First-principles data

Q: What does r2SCAN ΔSCF on r2SCAN+rVV10 geometries give for a C atom (in C6H20HfN3O3Zr; bonded to 3 H and N; one of 6 alike) of the adsorbed product of the step Zr-O-H* + Hf(NMe2)4 → Zr-O-Hf(NMe2)3* + HNMe2 (earlier: ZrCl4 binds at O-H and loses Cl as HCl, then H2O replaces the grafted group's Cl with OH, releasing HCl (three times)) on α-cristobalite SiO2(101) with 4.9 single silanols per nm² (coverage 0.61 per nm²) (remark: its lab check passed, but had no case like this; the product may have lower forms)?
A: The BE(C 1s) relative to E<sub>vac</sub> of the surface prior to adsorption (single-line experimental calibration) is 290.75 eV.

Q: What does harmonic transition-state theory on rev-vdW-DF2 give for the reaction (Cp)* → cyclo[CCHCHCHCH]* + H* on Si-terminated C49-TiSi2(021) (axes a < c < b) (remark: this method missed its lab check on barriers)?
A: The log10 of the forward rate constant in s⁻¹ at 200 °C is 5.6, the log10 of the forward rate constant in s⁻¹ at 300 °C is 7.0, the log10 of the forward rate constant in s⁻¹ at 400 °C is 7.9 and the log10 of the reverse rate constant in s⁻¹ at 300 °C, per site at unit coverages is 3.9.